Computed values

* amorphous InGaZnO4 of low density (4.75 g/cm³), O atom (bonded to 1 In, 1 Ga and 1 Zn; to 2 In, 1 Ga and 1 Zn without the defect; 2.92 Å from the defect) at an O vacancy holding one H (charge +1; as H on metal; the missing O was bonded to 3 In; nearest metals In at 1.9 Å, In at 2.1 Å, In at 2.1 Å, Zn at 3.2 Å and Zn at 3.4 Å): r2SCAN (remark: not checked against measurements; a learned potential made the glass; without the cell's charged background, about 0.2 eV higher per unit of positive charge; with the core hole its sign may differ) initial-state O 1s binding energy relative to the average for oxygen in the defect-free film -0.30 eV, initial-state oxygen 1s core-electron binding energy minus that of the same atom without the defect -0.53 eV
* a-InGaZnO (In:Ga:Zn = 2:1:2), O atom (bonded to 2 In and 2 Zn; 3.60 Å from the defect) at interstitial H (charge +1; as a hydroxyl; nearest metals Zn at 2.5 Å, Zn at 2.6 Å, In at 2.8 Å, Zn at 2.9 Å and Zn at 3.0 Å): r2SCAN (remark: not checked against measurements; a learned potential made the glass; without the cell's charged background, about 0.2 eV higher per unit of positive charge; with the core hole its sign may differ) initial-state O 1s binding energy relative to the average for oxygen in the defect-free film 0.20 eV, initial-state oxygen 1s core-electron binding energy minus that of the same atom without the defect 0.06 eV